DFT results

Calculations on Si–Si bond rupture in aqueous medium with HF as the etching species (silicon represented by the cluster Si(OH)3–SiH2OH) (explicit solvation by 3 further H2O, 1 mol dm⁻³ etchant, by an associative mechanism) with PBE0-D3(BJ)/SMD//B3LYP-D4 (remark: this method missed its lab check; the change with temperature is unreliable) yield a log10(k_Eyring/s⁻¹) per bond at 80 °C with 1 mol/L etchant of -0.8.
Calculations on a Zn atom (neighbours O at 2.00, 2.06, 2.06, 2.12, 2.17 and 2.32 Å; nearest metal Zn at 2.95 Å; 3.95 Å from the defect) at interstitial H (charge 0; as H on metal; nearest metals Zn at 1.7 Å, In at 2.2 Å, Zn at 2.4 Å, Zn at 2.6 Å and Zn at 3.2 Å) in amorphous In-Ga-Zn oxide (In:Ga:Zn = 1:1:2) with DFT (r2SCAN) (remark: a learned potential made the glass; the structure isn't a minimum in HSE06; the isotropic part lacks core polarization; this form is never the stable one in HSE06) yield a Fermi contact term a_iso for ⁶⁷Zn of -1.1 MHz, a smallest-magnitude principal component of the zinc-67 hyperfine interaction of 1.6 MHz, an intermediate-magnitude principal value of the ⁶⁷Zn hyperfine tensor of -2.3 MHz and a principal ⁶⁷Zn HFCC (largest in magnitude) of -2.7 MHz.
With LAK on r²SCAN geometries, we obtain for an H atom (neighbours Zn at 1.73 Å (which has 4 O); nearest O at 2.42 and 2.46 Å) with the most spin in its sphere at interstitial H (charge 0; as H on metal; nearest metals Zn at 1.7 Å, Zn at 2.7 Å, Zn at 2.8 Å, Ga at 2.9 Å and Zn at 3.0 Å) in non-crystalline InGaZnO4 (remark: a learned potential made the glass; this form is never the stable one in HSE06) a s contribution to the local spin moment in the PAW sphere of 0.270 electrons.
Calculations on the vacancy–hydrogen complex (V_In–H_i) in CuAu-I ordered InGaAs2 (alloy with ordered site occupancies, energetically preferred defect structure taken separately for each charge) with DFT (r2SCAN) (remark: not checked against measurements) yield a minimum principal component of the elastic dipole tensor, charge state -1, Fermi level at the valence band maximum (positive for expansion) of -12.9 eV, an intermediate principal component of the defect elastic dipole in charge state -1, Fermi energy at the valence-band maximum, positive for a defect that expands the host of -7.1 eV and a largest eigenvalue of the defect force-dipole tensor at charge -1, with the Fermi level at the valence band edge (positive when the defect expands the lattice) of -2.1 eV.
Calculations on an O atom (bonded to 3 In; 3.46 Å from the defect) at interstitial H (charge +1; as a hydroxyl; nearest metals Zn at 2.3 Å, Zn at 2.4 Å, In at 2.7 Å, In at 2.8 Å and Ga at 2.9 Å) in amorphous In-Ga-Zn-O (In:Ga:Zn = 4:2:3) with LAK on r²SCAN geometries (remark: such values missed their lab check; a learned potential made the glass; the structure isn't a minimum in HSE06; includes a lasting rearrangement of the glass) yield a ¹⁷O quadrupolar coupling constant C_Q of 5.97 MHz.
With r²SCAN+rVV10, we obtain for a polar o-phase (Pca21) HfO2 (001) film with 8 layers of metal ions and vacuum on both sides (polar axis: c, substitution: O → 2 F, substitutions per face per cell: 2, cell area: 26 Å², face labels: by as-cut polarization) (remark: not checked against measurements; the film left that phase as it relaxed, and what it became depends on the search) an ECoN in cation layer 1 (numbered from the positive face of the polarization) of 6.9, an ECoN in cation layer 2 (numbered from the positive face of the polarization) of 6.8, an ECoN in cation layer 3 (numbered from the positive face of the polarization) of 6.8, an ECoN in cation layer 4 (numbered from the positive face of the polarization) of 6.8, an ECoN in cation layer 5 (numbered from the positive face of the polarization) of 6.8 and an ECoN in cation layer 6 (numbered from the positive face of the polarization) of 6.8.
Calculations on MoOBr* → MoBr* + O* on Mo(111) with RPBE//rev-vdW-DF2 yield a barrier height from the adsorbed reactant to the transition state of 0.72 eV.
With PBEsol on HSE06 geometries, we obtain for substitutional nitrogen on the oxygen site (NO) in monoclinic ZrO2 (P21/c, no. 14) (charge 0, spin 1/2, on the O site with 3 Zr at a mean 2.09 Å, about C1 symmetry, nucleus: N with 3 Zr at 2.12 to 2.20 Å, part of the defect and with the most spin) (remark: this charge is never the stable one) an a_iso(¹⁴N) of 12.3 MHz, a ¹⁴N anisotropic hyperfine constant b (A∥ = a + 2b) of 31.8 MHz, a CQ(¹⁴N) of 6.12 MHz and an atomic spin population (Voronoi partitioning) of 0.755 electrons.